First-principles data

AlB2 (space group P6/mmm), +3% uniaxial strain along [11-20], other dimensions held
functional: v2-sregTM
electronic density of states near the Fermi level (within about 0.2 eV): 0.122 states/eV per atom

LaSn (space group Cmcm, #63)
functional: PBEsol
electronic density of states near the Fermi level (within about 0.2 eV): 0.828 states/eV per atom
average electron speed at the Fermi level: 3.245 10⁵ m/s

CdSnBi2 (space group Fm-3m, #225)
functional: r²SCAN
electronic density of states near the Fermi level (within about 0.2 eV): 0.542 states/eV per atom
average electron speed at the Fermi level: 9.107 10⁵ m/s

Ru7Co (space group Fm-3m, #225), (001) in-plane biaxial strain of -1.6%
functional: WC
electronic density of states near the Fermi level (within about 0.2 eV): 1.046 states/eV per atom

VNi2Si3 (space group R3m, #160)
functional: PBEsol
electronic density of states near the Fermi level (within about 0.2 eV): 0.584 states/eV per atom

NiAgF4 (space group C2/m, #12), with the lattice vectors of PdAgF4
functional: PBEsol+SOC
electronic density of states near the Fermi level (within about 0.2 eV): 0.324 states/eV per atom
maximum atom-resolved spin moment: 0.800 μ_B
maximum on-site orbital magnetic moment (absolute value): 0.160 μ_B

CuAl6 (space group C2/m, #12), at p = 5 GPa
functional: LDA (VWN)
electronic density of states near the Fermi level (within about 0.2 eV): 0.335 states/eV per atom

La3In4Ge2 (space group C2/m, #12), (001) in-plane biaxial strain of -1.5%
functional: PBEsol
electronic density of states near the Fermi level (within about 0.2 eV): 0.393 states/eV per atom
strain energy: 6.599 meV per atom
⟨σ∥⟩ (tension positive): -2.750 GPa

Mg2Ir2Ga3 (space group C2/m, #12), (001) in-plane biaxial strain of +2.4%
functional: TPSS
electronic density of states near the Fermi level (within about 0.2 eV): 0.395 states/eV per atom

VPd3 (space group Pm-3m, #221)
functional: WC
electronic density of states near the Fermi level (within about 0.2 eV): 1.204 states/eV per atom
spin polarization near the Fermi level: 88.29 %
maximum atom-resolved spin moment: 1.349 μ_B

TaNbCr4Mo2 (space group P-4m2)
functional: PBEsol
electronic density of states near the Fermi level (within about 0.2 eV): 0.537 states/eV per atom

Ti3Sn (space group Pm-3m, #221), with the lattice vectors of Sc3Sn
functional: rSCAN
electronic density of states near the Fermi level (within about 0.2 eV): 0.896 states/eV per atom
average electron speed at the Fermi level: 2.831 10⁵ m/s
spin polarization near the Fermi level: -13.84 %
maximum atom-resolved spin moment: 1.046 μ_B